{"compound": "MgHg2ZnTe4", "space_group": "No. 160", "system": "neutral Hg-on-Te antisite (Hg_Te) (next to 3 Hg and 1 Zn), 32-atom cell", "method": "r²SCAN", "average outward movement of the atoms coordinating the defect site [Å]": 0.014, "displacement d_max of the most displaced host atom [Å]": 0.265}
{"compound": "NaLiTe", "space_group": "No. 189", "system": "Bi-on-Te substitution (Bi_Te) (next to 6 Li and 3 Na), 11.1% Bi", "method": "r²SCAN+D4", "net μ_spin per cell [μB]": 1, "largest atomic spin magnetic moment [μB]": 0.347}